DFT results

aqueous [Ni(C5H5N)(H2O)5]²⁺ ion, octahedral, triplet, ligand bound by 1 ring N; ligand, in any protonation state: pyridine by B3LYP-D4/C-PCM with no outer waters → bond length from Ni to the ligand's ring N 2.059 Å, shortest bond length from Ni to water 2.100 Å, longest bond length from Ni to water 2.110 Å
aqueous [Ni(C3H4N2)(H2O)5]²⁺ ion, octahedral, triplet, ligand bound by 1 ring N, protonated at ring N; ligand, in any protonation state: imidazole by B3LYP-D4/C-PCM with no outer waters → bond length from Ni to the ligand's ring N 2.034 Å, shortest bond length from Ni to water 2.105 Å, longest bond length from Ni to water 2.111 Å